First-principles data

DFT-r2SCAN run on monoclinic Ni3Au2Zn4 [C2/m, monoclinic] finished: CIELAB lightness = 78, CIELAB a* = 3, b* value = 6, colour coordinate C* (CIELAB) = 7
DFT-r2SCAN run on cubic Pt7Ag [Fm-3m, cubic] finished: density of states at the Fermi level with spin-orbit coupling = 1.31 per eV per atom
DFT-r2SCAN run on tetragonal MnCu3Zn12 [P4/mmm, tetragonal] finished: magnetization M = 0.20 μ_B/atom
DFT-r2SCAN run on LaNi2Ga [Pmmn] finished: shear elastic modulus = 21.7 GPa, elastic modulus (E) = 60.1 GPa, ν = 0.38, volumetric mass density = 7.44 g cm⁻³, bulk modulus under hydrostatic loading = 86.6 GPa, elastic anisotropy (universal index) = 6.7
r²SCAN+U run on rhombohedral Ca2MnPuO6 [R-3, rhombohedral] finished: opposite-spin valence band edge below the VBM = 1.34 eV, opposite-spin conduction band edge above the CBM = 1.09 eV
DFT-r2SCAN run on trigonal Ti3NbMn8 [P3m1, trigonal] finished: average net Bader charge per Ti atom = 1.21 e, average net Bader charge per Nb atom = 0.51 e, average net Bader charge per Mn atom = -0.52 e
DFT-r2SCAN run on CaZn3Si2 [C2/m] finished: average interband contribution to Im(ε) in the 800–2500 nm range = 26
DFT-r2SCAN run on Ir5Zn [P4/mmm] finished: density of states at the Fermi level with spin-orbit coupling = 0.92 per eV per atom, E_coh with spin-orbit coupling = 5.62 eV atom⁻¹
DFT-r2SCAN run on orthorhombic YSeF [Cmcm, orthorhombic] finished: electron DOS mass mde = 5.5 m_e, effective density of states in the conduction band at room temperature = 3.3e+20 cm^-3, gap to the next-higher conduction band = 0.00 eV, effective mass of holes = 0.77 m_e, DOS effective mass m*_DOS (holes) = 1.3 m_e, Nv at room temperature = 3.6e+19 cm^-3
r²SCAN+U run on orthorhombic LiMnP3O9 [P212121, orthorhombic] finished: hole eff. mass (a direction) = 14 m_e, c-axis hole mass mh,c = 42 m_e
DFT-r2SCAN run on orthorhombic HfAsSe [Immm, orthorhombic] finished: real part of the dielectric function at 633 nm = 5.1, imaginary part of the relative permittivity at 633 nm = 15
DFT-r2SCAN run on orthorhombic La3Ir2Ga9 [Immm, orthorhombic] finished: optical absorption per unit volume of a small spherical particle in water between 400 and 700 nm = 13 μm²/μm³, optical absorption per unit volume of a small spherical particle in water between 700 and 1350 nm = 4.0 μm²/μm³